Sr2CaAl9 (space group R-3m, #166) by r²SCAN → lattice constant a 5.747 Å, lattice constant c 27.07 Å
Sr3Mg2Al4(010) surface (space group C2/m, #12), 7.2 Å film by SevenNet-0 (machine-learned potential) → surface energy 0.55 J/m²
potassium indium double tungstate (space group P-3m1, #164), neutral He interstitial (He_i), 36-atom cell, from the pure elements by r²SCAN → defect formation energy 0.05 eV
MgCoNi2N (space group P4/mmm, #123), neutral Co vacancy (V_Co), 30-atom cell, from the pure elements by r²SCAN → defect formation energy 0.61 eV
Pb4Cd2O4Br3Cl (space group P1, #1) by r2SCAN+rVV10 → mean distance from Br to its 2 nearest neighbours 2.866 Å
anatase hafnium dioxide(110) surface (space group I41/amd, #141), 4.2 Å film by r²SCAN → surface energy 2.14 J/m²
La3TiBi5 (space group P63/mcm, #193), substitutional Sc on the La site (Sc_La), 1 in 12 by LDA (remark: doubtful: it includes the strain energy of another functional's geometry) → substitution energy 1.24 eV
Co2Ag2CuRu (space group C2/m, #12) by r2SCAN+rVV10 → density of states within about 0.4 eV of the Fermi level 0.600 states/eV per atom, spin polarisation near the Fermi level -45.61 %, largest spin moment on one atom 2.090 μB